First-principles data

| Formula | Space group | Case | Theory | Result | expt. |
|---|---|---|---|---|---|
| Nb2ZrMoO8 | Pmm2 | +3% uniaxial strain along [010] | r²SCAN+rVV10 | max. atomic spin moment m_s 0.000 μ_B | - |
| Cs4MnCo3F12 | C2/m | - | PBE+U | max. atomic spin moment m_s 4.670 μ_B | - |
| hexagonal close-packed thulium | - | +3% biaxial strain in the (0001) plane | DFT (LDA) | max. atomic spin moment m_s 1.172 μ_B; ΔE vs. the undeformed cell 11.08 meV atom⁻¹; mean biaxial stress (tension positive) 2.007 GPa | unstrained Tm (hexagonal, P63/mmc): ordered moment = 7 μB (for Tm, neutron diffraction) |
| Fe2BiAsO6 | Cmc21 | - | DFT-r2SCAN | max. atomic spin moment m_s 3.620 μ_B | - |